Simulation summary

## Li<sub>2</sub>GeSSe<sub>2</sub> in Imm2
DFT (r2SCAN) results
lowest Γ-point phonon frequency excluding acoustic modes (imaginary reported as negative): 46.77 cm-1